First-principles data

[LDA+SOC] orthorhombic VSi (space group Cmmm, orthorhombic), in the TiSi lattice: density of states within about 0.2 eV of the Fermi level = 1.032 states/eV per atom
[PBE+D3(BJ)] VPtTe4 (space group P2/m), +6.75% shear strain between [100] and [010]: density of states within about 0.2 eV of the Fermi level = 0.594 states/eV per atom, spin polarisation near the Fermi level = 46.68 %, largest spin moment on one atom = 1.607 μB, energy relative to the unstrained cell = 10.58 meV/atom, shear stress = 2.009 GPa
[vdW-DF] hexagonal TiNbS₄ (space group P-6m2, hexagonal): density of states within about 0.2 eV of the Fermi level = 0.529 states/eV per atom
[AM05] YSc2N3 (space group I4/mmm), -1.5% biaxial strain in the (110) plane: density of states within about 0.2 eV of the Fermi level = 0.029 states/eV per atom, energy relative to the unstrained cell = 7.979 meV/atom, mean in-plane stress, positive in tension = -7.112 GPa